{"formula": "surface reaction Ru(C2H5)F4_ads → Ru(C2H4)F4_ads + H_ads on single-crystal Ru(0001)", "xc": "r²SCAN+rVV10//rev-vdW-DF2", "remark": "this method puts whole depositions too far uphill", "surface reaction energy ΔE, each adsorbate in its own cell [eV]": -0.42}
{"formula": "Mo(110) (clean surface)", "case": "reaction RuCpEt(CO)2 → Ru(C5H5)(CO)2* + Et* (RuCpEt(CO)2 = dicarbonyl(cyclopentadienyl)(ethyl)ruthenium), 1.12 nm² cell", "xc": "RPBE//r²SCAN+rVV10", "remark": "not checked against measurements", "energy change from isolated reactants to adsorbed products, surface annealed [eV]": -2.52}